Simulation summary

According to HSE06+rVV10 on r2SCAN+rVV10 geometries, single Au atom on freestanding 1T-HfSe₂ monolayer with two Se vacancies at nearest sites on opposite faces (remark: the same calculation in r2SCAN+rVV10 missed its lab check; the empty opening is metastable) has an adsorption energy at the most stable site, relative to the isolated atom (positive = bound) of 4.48 eV, an energy at the top of the pass-through barrier, relative to the atom far from the sheet of -3.64 eV, a ΔE at the most stable site, relative to an adatom on the defect-free sheet of -3.24 eV and an ETS for penetration vs. adatom on the pristine sheet of -2.40 eV.

At the r2SCAN+rVV10 level, single Zr atom on a freestanding h-BN sheet, one layer thick, with one N atom removed (remark: this method missed its lab check; a lower state that displaces an atom of the sheet isn't counted) shows an adsorption energy at the most stable site, relative to the isolated atom (positive = bound) of 3.60 eV, an energy change on moving one Zr atom from the bulk to its most stable site of 2.36 eV and a ΔE at the most stable site, relative to an adatom on the defect-free sheet of -2.59 eV.

At the rev-vdW-DF2 on r2SCAN+rVV10 geometries level, one cobalt atom on free-standing monolayer 1H-WS₂ with oxygen in place of one sulfur of the upper face (remark: the same calculation in r2SCAN+rVV10 missed its lab check) shows an adsorption energy at the most stable site, relative to the isolated atom (positive = bound) of 2.50 eV, an energy at the top of the pass-through barrier, relative to the atom far from the sheet of 1.15 eV, a ΔE at the most stable site, relative to an adatom on the defect-free sheet of 0.01 eV and an ETS for penetration vs. adatom on the pristine sheet of 3.66 eV.

At the rev-vdW-DF2 on r2SCAN+rVV10 geometries level, one K atom on free-standing monolayer h-BN with a six-atom hole (one ring) (remark: the same calculation in r2SCAN+rVV10 missed its lab check) shows an adsorption energy at the most stable site, relative to the isolated atom (positive = bound) of 3.00 eV and a ΔE at the most stable site, relative to an adatom on the defect-free sheet of -2.78 eV.

At the RPBE on rescaled r2SCAN geometries level, a pair of substitutional ruthenium (replacing aluminum) and interstitial oxygen atoms in Al (#225) (108-site supercell, 3.37 Å apart, sharing 2 host neighbours, O beside 4 Al) (remark: not checked against measurements; takes r2SCAN's k-mesh correction, which is too large for this functional; may not be converged with the k-mesh) shows a binding energy (positive for attraction) of 0.069 eV.

According to HSE06+rVV10 on r2SCAN+rVV10 geometries, one Cd atom on a perfect, vacancy-free 1T-SnS₂ ML sheet (freestanding) (remark: the same calculation in r2SCAN+rVV10 missed its lab check) has an adsorption energy at the most stable site, relative to the isolated atom (positive = bound) of 1.31 eV and an energy at the top of the pass-through barrier, relative to the atom far from the sheet of 2.04 eV.

At the rev-vdW-DF2 on r2SCAN+rVV10 geometries level, one In atom on free-standing monolayer 1H-WSe2 with two neighbouring Se vacancies in the upper face (remark: the same calculation in r2SCAN+rVV10 missed its lab check) shows an adsorption energy at the most stable site, relative to the isolated atom (positive = bound) of 2.17 eV, an energy at the top of the pass-through barrier, relative to the atom far from the sheet of 2.52 eV, a ΔE at the most stable site, relative to an adatom on the defect-free sheet of -1.45 eV and an ETS for penetration vs. adatom on the pristine sheet of 3.24 eV.

According to RPBE on rescaled r2SCAN geometries, the C_i–F_Cu defect pair in Cu (#225) (108-site supercell) (remark: not checked against measurements) has a binding energy (most stable structure identified, positive for attraction and negative for repulsion) of 0.193 eV.

According to RPBE on r2SCAN+rVV10 geometries, one Sn atom on free-standing monolayer h-BN with a divacancy (remark: the same calculation in r2SCAN+rVV10 missed its lab check) has an adsorption energy at the most stable site, relative to the isolated atom (positive = bound) of 5.96 eV, an energy at the top of the pass-through barrier, relative to the atom far from the sheet of -4.35 eV, a ΔE at the most stable site, relative to an adatom on the defect-free sheet of -5.91 eV and an ETS for penetration vs. adatom on the pristine sheet of -4.31 eV.

At the rev-vdW-DF2 on r2SCAN+rVV10 geometries level, single Sb atom on a freestanding h-BN sheet, one layer thick, with one N atom removed (remark: the same calculation in r2SCAN+rVV10 missed its lab check) shows an adsorption energy at the most stable site, relative to the isolated atom (positive = bound) of 4.30 eV, an energy at the top of the pass-through barrier, relative to the atom far from the sheet of 2.10 eV, a ΔE at the most stable site, relative to an adatom on the defect-free sheet of -4.12 eV and an ETS for penetration vs. adatom on the pristine sheet of 2.27 eV.

According to rev-vdW-DF2 on r2SCAN+rVV10 geometries, an isolated Ti atom on free-standing Stone-Wales-defected graphene (remark: the same calculation in r2SCAN+rVV10 missed its lab check) has an adsorption energy at the most stable site, relative to the isolated atom (positive = bound) of 3.31 eV, an energy at the top of the pass-through barrier, relative to the atom far from the sheet of -0.08 eV, a ΔE at the most stable site, relative to an adatom on the defect-free sheet of -1.55 eV and an ETS for penetration vs. adatom on the pristine sheet of 1.69 eV.

At the r2SCAN+rVV10 level, one Ca atom on a free-standing 1H-WS₂ monolayer with an S tetravacancy, two adjacent sites vacant in both the top and bottom faces (remark: this method missed its lab check) shows an adsorption energy at the most stable site, relative to the isolated atom (positive = bound) of 4.05 eV, an energy at the top of the pass-through barrier, relative to the atom far from the sheet of 0.15 eV, an energy change on moving one Ca atom from the bulk to its most stable site of -1.81 eV, an E_f of the penetration transition state (μ_Ca = bulk Ca) of 2.39 eV, a ΔE at the most stable site, relative to an adatom on the defect-free sheet of -2.83 eV and an ETS for penetration vs. adatom on the pristine sheet of 1.37 eV.

At the PBEsol on rescaled r2SCAN geometries level, the C-C pair (C off-centre on a vacant Ni site) in NiAl (Pm-3m) (CsCl type structure, 108-site supercell, 2.97 Å apart, on lattice sites 4.05 Å apart, sharing 2 host neighbours, each C beside 1 Ni and 4 Al) (remark: not checked against measurements; the lone C has another site of nearly the same energy; may include binding to the vacancy beside C) shows a binding energy (positive for attraction) of 0.184 eV.

At the RPBE on r2SCAN+rVV10 geometries level, one Y atom on free-standing monolayer 1T-PtS2 with one S vacancy in the upper face (remark: the same calculation in r2SCAN+rVV10 missed its lab check) shows an adsorption energy at the most stable site, relative to the isolated atom (positive = bound) of 5.77 eV, an energy at the top of the pass-through barrier, relative to the atom far from the sheet of -3.75 eV, a ΔE at the most stable site, relative to an adatom on the defect-free sheet of -2.00 eV and an ETS for penetration vs. adatom on the pristine sheet of 0.01 eV.

At the r2SCAN+rVV10 level, one Au atom on free-standing monolayer 1H-MoS2 with a 21.8° tilt boundary of pentagons and heptagons, with Mo-Mo bonds (remark: this method missed its lab check) shows an adsorption energy at the most stable site, relative to the isolated atom (positive = bound) of 2.56 eV, an energy at the top of the pass-through barrier, relative to the atom far from the sheet of -0.50 eV, an energy change on moving one Au atom from the bulk to its most stable site of 1.26 eV, an E_f of the penetration transition state (μ_Au = bulk Au) of 3.31 eV, a ΔE at the most stable site, relative to an adatom on the defect-free sheet of -1.51 eV and an ETS for penetration vs. adatom on the pristine sheet of 0.54 eV.

According to HSE06+rVV10 on r2SCAN+rVV10 geometries, one Bi atom on a free-standing 1H-WS₂ sheet with an isolated W vacancy (remark: the same calculation in r2SCAN+rVV10 missed its lab check) has an adsorption energy at the most stable site, relative to the isolated atom (positive = bound) of 3.88 eV, an energy at the top of the pass-through barrier, relative to the atom far from the sheet of -1.46 eV, a ΔE at the most stable site, relative to an adatom on the defect-free sheet of -3.56 eV and an ETS for penetration vs. adatom on the pristine sheet of -1.14 eV.

At the RPBE on r2SCAN+rVV10 geometries level, single Cs adatom on a free-standing pristine GaS monolayer (remark: the same calculation in r2SCAN+rVV10 missed its lab check) shows an adsorption energy at the most stable site, relative to the isolated atom (positive = bound) of 0.93 eV and an energy at the top of the pass-through barrier, relative to the atom far from the sheet of 4.86 eV.

According to RPBE on r2SCAN+rVV10 geometries, one Hf atom on free-standing monolayer 1T-PtSe2 with one Se vacancy in the upper face (remark: the same calculation in r2SCAN+rVV10 missed its lab check; a lower state that displaces an atom of the sheet isn't counted) has an adsorption energy at the most stable site, relative to the isolated atom (positive = bound) of 6.44 eV.

According to r2SCAN+rVV10, single Pb atom on freestanding pristine monolayer 1H-MoS₂ (remark: this method missed its lab check) has an adsorption energy at the most stable site, relative to the isolated atom (positive = bound) of 1.11 eV, an energy at the top of the pass-through barrier, relative to the atom far from the sheet of 6.00 eV, an energy change on moving one Pb atom from the bulk to its most stable site of 1.99 eV and an E_f of the penetration transition state (μ_Pb = bulk Pb) of 9.10 eV.

According to RPBE on r2SCAN+rVV10 geometries, single Ta adatom on a free-standing pristine GaSe monolayer (remark: the same calculation in r2SCAN+rVV10 missed its lab check; a lower state that displaces an atom of the sheet isn't counted) has an adsorption energy at the most stable site, relative to the isolated atom (positive = bound) of 3.99 eV.

At the HSE06+rVV10 on r2SCAN+rVV10 geometries level, one Ir atom on free-standing monolayer InSe with one Se vacancy in the upper face (remark: the same calculation in r2SCAN+rVV10 missed its lab check) shows an adsorption energy at the most stable site, relative to the isolated atom (positive = bound) of 7.10 eV and an energy at the top of the pass-through barrier, relative to the atom far from the sheet of -3.60 eV.

At the HSE06+rVV10 on r2SCAN+rVV10 geometries level, one Ru atom on free-standing monolayer 1H-WSe2 with two neighbouring empty Se columns (remark: the same calculation in r2SCAN+rVV10 missed its lab check) shows an adsorption energy at the most stable site, relative to the isolated atom (positive = bound) of 4.98 eV, an energy at the top of the pass-through barrier, relative to the atom far from the sheet of -4.68 eV, a ΔE at the most stable site, relative to an adatom on the defect-free sheet of -3.03 eV and an ETS for penetration vs. adatom on the pristine sheet of -2.74 eV.

At the HSE06+rVV10 on r2SCAN+rVV10 geometries level, one Y atom on a free-standing 1H-WS₂ sheet with an isolated W vacancy (remark: the same calculation in r2SCAN+rVV10 missed its lab check) shows an adsorption energy at the most stable site, relative to the isolated atom (positive = bound) of 11.15 eV, an energy at the top of the pass-through barrier, relative to the atom far from the sheet of -7.21 eV, a ΔE at the most stable site, relative to an adatom on the defect-free sheet of -9.31 eV and an ETS for penetration vs. adatom on the pristine sheet of -5.37 eV.

According to RPBE on rescaled r2SCAN geometries, a pair of substitutional aluminum (replacing molybdenum) and interstitial nitrogen atoms in Mo (#229) (108-site supercell, 1.83 Å apart, sharing 4 host neighbours, N beside 5 Mo) (remark: not checked against measurements; the interaction reaches far, so further shells and periodic images may matter) has a binding energy (positive for attraction) of 0.589 eV.